cubic diamond (carbon), substitutional Bi, zero net charge, N↑ − N↓ = 1 by DFT (r2SCAN) -> displacement of Bi from the lattice site 0.03 Å